ordered Cd0.5Zn0.5O (I-42d) by r2SCAN meta-GGA → formation energy -1.39 eV per atom
(130)-oriented Ti6SiC4 surface (Cmcm) by r2SCAN meta-GGA (remark: on (130), with the saddle 0.74 eV below the gas) → barrier to splitting gaseous H2O in r2SCAN 0.00 eV